With r2SCAN, we obtain for monoclinic GaIrO4 (P2_1/c) an atomic volume of 10.3 Å3/atom.

With r2SCAN, we obtain for trigonal Li3PrBi2 (P-3m1) an optical dielectric constant (real part, 633 nm) of 8.2 and a dielectric loss factor ε″ at 633 nm wavelength of 15.

Calculations on Cr3(P2O7)2 (P21/c) with HSE06 yield a largest absolute integrated magnetization in any Cr atomic sphere of 2.81 μ_B.

With r2SCAN, we obtain for tetragonal CoNi3Al4 (P4/mmm) an interband imaginary permittivity ε″ at 3 eV of 12 and an interband imaginary permittivity ε″ at 5 eV of 11.

Calculations on orthorhombic Mo2Fe6P3 (Pmmn) with r2SCAN yield a ΔHf of -0.29 eV atom⁻¹.

With r²SCAN+U, we obtain for tetragonal AlNbVO6 (P4_2nm) an electron band mass of 8.90 m₀.

With r2SCAN, we obtain for rhombohedral ordered CaSn0.75Ge0.25N2 (R-3m) a Ge 4p electron count per atom (filled states) of 1.3, a band center ε_4p − E_VBM of occupied Ge states of -3.43 eV, a N 2p electron count per atom (filled states) of 4.5 and a band center ε_2p − E_VBM of occupied N states of -2.00 eV.

Calculations on tetragonal LaNiAuGa2 (P4/nmm) with r2SCAN yield a density of states at the Fermi energy including spin-orbit interaction of 0.61 per eV per atom.

Calculations on Ba5Nb2O10 (Cmc21) with r2SCAN yield a calculated min. direct gap of 3.24 eV.

Calculations on Rb3ScS3 (C2/m) with r²SCAN+rVV10 shifted to the HSE06 gap yield a direct absorption onset at α = 1 μm⁻¹ of 4.06 eV, a calculated onset energy in excess of the band gap Eg of 0.45 eV, a direct absorption onset at α = 10 μm⁻¹ of 4.59 eV, an α_direct at λ = 589 nm of 0.00 per μm and a theoretical maximum power conversion efficiency of a 0.5 μm thick solar cell from direct absorption of 0.1 %.

Calculations on CeCdBr6 (C2/m) with r²SCAN+rVV10 yield a Ce 5d electron count per atom (filled states) of 2.0, a Ce 4f electron count per atom (filled states) of 1.0, a band center ε_4f − E_VBM of occupied Ce states of -0.76 eV, a Cd 4d electron count per atom (filled states) of 10, a band center ε_4d − E_VBM of occupied Cd states of -7.22 eV and a Br 4p electron count per atom (filled states) of 5.3.

With r2SCAN, we obtain for tetragonal Sr2Au4Al3Sn (P-4m2) a dNN(Au–Al) of 2.55 Å, a dNN(Au–Sn) of 2.75 Å and a dNN(Sr–Au) of 3.42 Å.

Calculations on orthorhombic Ba2LaTi3O9 (Cmmm) with HSE06 yield a largest absolute integrated magnetization in any Ti atomic sphere of 0.26 μ_B.

Calculations on tetragonal Ca2YAg2 (P4/mbm) with r2SCAN yield a ΔHf of -0.22 eV atom⁻¹.

With r2SCAN, we obtain for orthorhombic Cr5Ir6Si (Immm) a chromium 3d density of states at the Fermi energy per eV per chromium atom of 0.49, an iridium 5d density of states at the Fermi energy per eV per iridium atom of 0.35 and a silicon 3p density of states at the Fermi energy per eV per silicon atom of 0.14.

Calculations on monoclinic Ga2AlVO6 (C2/c) with r²SCAN+U yield an electron band mass of 30.00 m₀.

With r²SCAN+rVV10, we obtain for orthorhombic CsTl2HCl4 (Fmm2) an electron band mass of 0.40 m₀.

With r²SCAN+U, we obtain for trigonal RbMnCrF6 (P312) an atomic volume of 17.1 Å3/atom.

Calculations on Ba3MgTe2O9 (P-3m1) with r2SCAN yield a calculated band gap of 0.00 eV.

With r²SCAN+U+rVV10, we obtain for orthorhombic C2H6MnO6S (Fddd) an effective mass of holes in the b direction of 15 m₀, an effective mass of holes in the c direction of 26 m₀ and a m*h,a of 42 m₀.

With r2SCAN, we obtain for CoB (Cmcm) a Co-site Vzz of -0.44 ×10²¹ V/m², an asymmetry parameter η of the Co EFG tensor of 0.47, a magnitude of CQ(Co) of 4.47 MHz, a highest Co NQR frequency of 0.936 MHz, a B-site Vzz of 0.18 ×10²¹ V/m² and an asymmetry parameter η of the B EFG tensor of 0.98.

With r²SCAN+U, we obtain for monoclinic BaV2(P2O7)2 (C2/c) an electron DOS mass mde of 13 m₀, a conduction-band effective DOS at 300 K of 1.1e+21 per cm³, an energy offset of the next same-spin conduction band of 0.19 eV, a ΔE from CBM to opposite-spin CBM of 0.01 eV, an effective mass of a hole (m*h) of 14 m₀ and a hole density-of-states effective mass of 8.6 m₀.

With r²SCAN shifted to the HSE06 gap, we obtain for tetragonal Pr4NdN5 (I4) a long-wavelength limit of the optical refractive index n∞ of 3.46, an ion-clamped dielectric constant of 12.0, a refractive index at 589 nm of 2.92, a Δn (long-wavelength limit) of 0.538, a birefringence (λ = 589 nm) of 0.242 and a direct absorption onset at α = 1 μm⁻¹ of 0.66 eV.

With r²SCAN shifted to the HSE06 gap, we obtain for monoclinic CsNaPuO3 (P2_1/m) a n(589 nm) at 28° from the a axis of 1.77, a n at 589 nm along the indicatrix axis 48° from the crystallographic c axis of 1.97 and a refractive index nb at 589 nm of 2.02.